Calculated properties

According to r2SCAN+D3(BJ)-ATM, monoclinic PdAuCuSn₄ (P2/m) (remark: doubtful: it includes the strain energy of another functional's geometry) has an enthalpy of mixing ΔH_mix from the R3̄m end members Pd₂CuSn₄ and Au₂CuSn₄ of -2.272 meV per atom.